Simulation summary

Within r²SCAN, the 193Ir Mössbauer spectrum of CrSnIrO6 in P42nm is found to have an Ir Mössbauer ΔE_Q of 3.47 mm/s, a V_zz(Ir) of 22.1 ×10²¹ V/m² and a η_Q(Ir) of 0.32.
Within r²SCAN, the 197Au Mössbauer spectrum of MgPd4Au in Cmmm is found to have an Au Mössbauer ΔE_Q of -1.39 mm/s, a V_zz(Au) of -13.0 ×10²¹ V/m² and a η_Q(Au) of 0.20.
Within r²SCAN, ordered Hg0.5Zn0.5S2C2N2 in I-4 is found to have a V_zz(Hg) of 8.98 ×10²¹ V/m², a η_Q(Hg) of 0.00, an unsigned quadrupole coupling constant (QCC) of Hg of 84.0 MHz and a frequency of the uppermost Hg NQR line of 42.0 MHz.
CuFeCr2O7 in P1 was studied in r²SCAN, where its exchange stiffness constant A_ex equals 3.8 pJ/m.
Sn on Sb's site in Sb2O3 in Pccn (in the growth that favours it most) was studied in r²SCAN with HSE06 band edges, where its formation energy E_f of the defect with charge +1 for a Fermi level at the top of the valence band equals 0.75 eV.
Within r²SCAN, zinc oxide in P63mc is found to have a zinc phonon band centre of 184 cm-1.
CsCu2I3 in Cmcm (after r2SCAN+rVV10 structural relaxation) was studied in G₀W₀@HSE06, where its calculated E_g^dir equals 4.13 eV.
Within HSE, a complex of a substitutional In dopant and a substitutional Sn dopant in diamond cubic silicon is found to have a binding energy (In_Si^{0} + Sn_Si^{0} ⇌ (In_Si-Sn_Si)^{0}, > 0 is attractive) of 0.11 eV and a binding energy (In_Si^{-1} + Sn_Si^{0} ⇌ (In_Si-Sn_Si)^{-1}, > 0 is attractive) of -0.12 eV.